First-principles data

According to r2SCAN+SOC, Mg replacing Sc (next to 12 Al, 1 Hf and 3 Sc) in Al8HfSc3 (space group R3m) (substitution level 1/12) has a density of states within about 0.4 eV of the Fermi level of 0.462 states/eV per atom.
According to r²SCAN, Ir4BaGe6 (space group I-42m) has a lattice constant a of 6.752 Å, a lattice constant c of 8.974 Å, a density of 10.89 g/cm³, a mean distance to the nearest neighbour of 2.529 Å and a shortest distance between two atoms of 2.419 Å.